Simulation summary

## hexagonal-phase La2O3(0001), bare, band of the antisymmetric C-H stretch of CH3 bonded to N (the higher in wavenumber of 2 such; one mode per cell) at the reacting site after the step SiMe3(NMe2) → SiMe3* + NMe2*, 1.2 nm² surface cell
PBEsol results
remark: the product may have lower forms
d_avg of the bonds involved in the stretching mode: 1.109 angstrom

## α-cristobalite SiO2(101) with 4.9 single silanols per nm², band of the antisymmetric Hf-N stretch of N bonded to two C and Hf (mixed with the rock of CH3 bonded to N; symmetric N-C stretch of CH3 bonded to N; one mode per cell) at the reacting site after the step Zn-O-H* + Hf(NMe2)4 → Zn-O-Hf(NMe2)3* + HNMe2 (earlier: ZnMe2 binds at O-H and loses Me as CH4, then H2O replaces the grafted group's Me with OH, releasing CH4), 1.6 nm² cell
rev-vdW-DF2 results
remark: the product may have lower forms
d_avg of the bonds involved in the stretching mode: 2.031 angstrom

## H-passivated Si(100)-2×1 surface made up of H–Si–Si–H dimers, band of the C-H stretch of CH bonded to two C and Ru (4 modes per cell) at the reacting site after the step Si-H* + Ru(EtCp)(dmpd) → Si-Ru(EtCp)* + Hdmpd (dmpd = 2,4-dimethylpentadienyl), 1.2 nm² surface cell
PBEsol results
remark: the product may have lower forms
d_avg of the bonds involved in the stretching mode: 1.092 angstrom

## Rh(111) (clean), band of the antisymmetric Ti-Cl stretch of Cl bonded to Rh and Ti (one mode per cell) at the reacting site before the step TiCl3* → TiCl2* + Cl* (earlier: TiCl4 dissociates at its bond to Cl), 1.0 nm² surface cell
rev-vdW-DF2 results
d_avg of the bonds involved in the stretching mode: 2.312 angstrom

## amorphous InGaZnO4 with 6.9 OH/nm², band of the O-H stretch of hydrogen-bonded OH bonded to Ga and In (one mode per cell) at the reacting site before the step O-ZrCl3* + H2O → O-ZrCl2(OH)* + HCl (earlier: ZrCl4 binds at O-H and loses Cl as HCl), 1.2 nm² surface cell
r2SCAN+rVV10 results
remark: one small patch, and a learned potential made the glass; other bonds also changed, which the equation doesn't show
d_avg of the bonds involved in the stretching mode: 0.982 angstrom
bond-projected interatomic force constant in Cartesian coordinates: 39.9 eV/Å²
H···O hydrogen-bond length: 1.77 angstrom

## Mo(110) (clean), band of the symmetric Mo-F stretch of F bonded to three Mo (one mode per cell) at the reacting site before the step WF5* → WF4* + F* (earlier: WF6 dissociates at its bond to F), 1.1 nm² surface cell
r2SCAN+rVV10 results
d_avg of the bonds involved in the stretching mode: 2.182 angstrom
bond-projected interatomic force constant in Cartesian coordinates: 5.6 eV/Å²

## Ir(111) (clean), band of the antisymmetric Si-C stretch of CH3 bonded to Si (mixed with the rock of CH3 bonded to Si; 2 modes per cell) at the reacting site before the step SiMe3* → SiMe2* + Me* (earlier: SiMe3(NMe2) dissociates at its bond to NMe2), 1.0 nm² surface cell
r2SCAN+rVV10 results
d_avg of the bonds involved in the stretching mode: 1.888 angstrom
bond-projected interatomic force constant in Cartesian coordinates: 13.1 eV/Å²
band composition (share of the assigned motion): 60 %

## bare anatase TiO2(101), band of the symmetric Mo-O stretch of O bonded to Mo and Ti (one mode per cell) at the reacting site after the step MoO2Cl* → MoO2* + Cl* (earlier: MoO2Cl2 dissociates at its bond to Cl), 1.2 nm² cell
r2SCAN+rVV10 results
remark: the product may have lower forms
d_avg of the bonds involved in the stretching mode: 1.799 angstrom
bond-projected interatomic force constant in Cartesian coordinates: 27.8 eV/Å²
band composition (share of the assigned motion): 75 %